According to r2SCAN meta-GGA, AlLiSc2Sn2 (Immm, no. 71) has an average volume per atom of 21.1 Å³ per atom. At the r2SCAN meta-GGA level, AsCsSn (P6_3mc, no. 186) shows an average volume per atom of 36.2 Å³ per atom.